Q: What does PBEsol on r2SCAN+rVV10 geometries give for perovskite-type BaTiO3 containing 1 K on Ba sites and 1 Ta on Ti sites per 8 formula units (Cm (No. 8), single SQS cell at zero stress, a ≤ b ≤ c in the pseudocubic setting) (remark: not checked against measurements)?
A: The mean Z*_aa(Ti) is 6.20 e, the mean Born effective charge Z*_bb of Ti is 6.20 e, the mean titanium Born dynamical charge along c is 6.17 e, the mean Z*_aa(Ta) is 7.86 e, the mean Born effective charge Z*_bb of Ta is 7.86 e and the mean tantalum Born dynamical charge along c is 7.82 e.